First-principles data

Within r²SCAN, a Ga atom (bonded to 4 O at 1.81 to 1.95 Å) (the lower in coupling of 2 such) in low-density a-InGaZnO₄ model with ρ = 4.75 g·cm⁻³ (pristine, quenched model 4) (remark: such values missed their lab check; a learned potential made the glass) is found to have a C_Q(⁷¹Ga) of 22.3 MHz and a quadrupole asymmetry parameter η of 0.20.